First-principles data

rev-vdW-DF2 predicts that Mo(NO)* → Mo* + NO* on the Mo(110) surface (remark: this method puts whole depositions too far uphill; a ligand is bound by another atom than usual) has a surface reaction energy ΔE, each adsorbate in its own cell of 0.01 eV.

RPBE//rev-vdW-DF2 gives CHCCHC* → 2 CHC* on O-precovered Ru(0001) (3.9 O/nm²) (cell cross-section 1.02 nm^2) (remark: not checked against measurements) a surface reaction energy ΔE, each adsorbate in its own cell of 0.52 eV.

optB88-vdW//r2SCAN+rVV10 gives the reaction Ru(tmm)(CO)3 → Ru(tmm)(CO)2* + CO (Ru(tmm)(CO)3 = tricarbonyl(trimethylenemethane)ruthenium) at a full inhibitor layer of (tert-butyl)(dimethylamino)dimethylsilane (bound by SiMe2(tBu)(NMe2) + H* → SiC6H15* + C2H7N; 2.1 per nm²) on amorphous SiO2 with 4.1 OH/nm² (simulation cell cross-section 1.45 nm²) (remark: not checked against measurements; one patch of a glass that a learned potential made; the slab has a lower form) a reaction energy from the separated reactants to the adsorbed products of 1.32 eV and a reaction energy from the separated reactants to the separated products of 1.17 eV.